Simulation summary

1. gaseous Mo(OH), name: hydroxomolybdenum: binary-encounter-Bethe (BEB) theory on Hartree-Fock orbitals with an ωB97M-V threshold (remark: not checked against measurements; Hartree-Fock's electronic state may differ from DFT's) peak electron-impact total ionization cross section (TICS) 7.44 Å², electron energy at the peak of the ionisation cross section 72 eV
2. gaseous InCl(OH)2, name: chlorodihydroxoindium: binary-encounter-Bethe (BEB) theory on Hartree-Fock orbitals with an ωB97M-V threshold (remark: not checked against measurements) peak electron-impact total ionization cross section (TICS) 9.88 Å², electron energy at the peak of the ionisation cross section 88 eV
3. gaseous Si(SiH3)2, name: bis(silyl)silicon: binary-encounter-Bethe (BEB) theory on Hartree-Fock orbitals with an ωB97M-V threshold (remark: not checked against measurements) peak electron-impact total ionization cross section (TICS) 13.1 Å², electron energy at the peak of the ionisation cross section 55 eV
4. gaseous SnCl4(OMe2), name: tetrachloro(dimethyl ether)tin: binary-encounter-Bethe (BEB) theory on Hartree-Fock orbitals with an ωB97M-V threshold (remark: not checked against measurements) peak electron-impact total ionization cross section (TICS) 21.9 Å², electron energy at the peak of the ionisation cross section 74 eV